Simulation summary

- Ti2Rh (I4/mmm), Mg substituting for Rh, 1 in 9: HSE energy of substitution 3.17 eV